First-principles data

At the hybrid DFT (HSE06) level, CaLaO(BO3) in R3 shows a calculated bandgap of 5.59 eV.
At the DFT (r2SCAN) level, Mg1 N3 Sb1 Zn1 in Cm, #8 shows a calculated bandgap of 0.65 eV.
At the hybrid DFT (HSE06) level, K3Cu3P2 in R-3m shows a calculated bandgap of 2.09 eV.
At the hybrid DFT (HSE06) level, lead zinc tungstate in I4mm, #107 shows a calculated bandgap of 3.43 eV.
At the r2SCAN+rVV10 level, K1 Sb1 Sn2 Te1 in R3m, #160 shows a calculated bandgap of 0.38 eV.
According to hybrid DFT (HSE06), Ba2 H3 I1 in P-3m1, #164 has a calculated bandgap of 3.15 eV.
According to hybrid DFT (HSE06), ferroelectric potassium dihydrogen phosphate has a calculated bandgap of 7.56 eV. In experiments on KH2PO4 (I-42d), the optical gap is 7.0 eV (approximate one-photon absorption edge).
According to hybrid DFT (HSE06), F1 Hf1 N1 in P2_1/c, #14 has a calculated bandgap of 3.67 eV.